DFT results

DFT (r2SCAN) run on low-density amorphous InGaZnO₄ (5.53 g/cm³), O atom (bonded to 1 In and 2 Ga; to 1 In, 2 Ga and 1 Zn without the defect; 2.85 Å from the defect) at an O vacancy (charge +2; the missing O was bonded to 2 In and 2 Ga; nearest metals In at 2.3 Å, Ga at 2.5 Å, In at 2.6 Å, Ga at 3.0 Å and Ga at 3.3 Å) (remark: such values missed their lab check; a learned potential made the glass) finished: quadrupole coupling C_Q of ¹⁷O = 5.54 MHz, field-gradient asymmetry η = 0.21